spin-polarized r2SCAN+rVV10 on geometries relaxed without spin run on wurtzite Al0.67Sc0.33N(0001) film sandwiched between Al-terminated RuAl(001) electrodes under short-circuit conditions, 8 cation layers thick, ordered alloy with zigzag minority-cation chains, CsCl-type RuAl strained to match the film, abrupt interfaces, single domain (remark: the same calculation in HSE06 missed its lab check; the electrode is strained by up to 5.5%) finished: n-type SBH (polarization away from the interface) = 0.78 eV, φBn at the interface where P points from the film into the electrode = 0.82 eV, hole barrier height for polarization directed away from the interface = 2.53 eV, hole injection barrier at the electrode to which the polarization points = 2.48 eV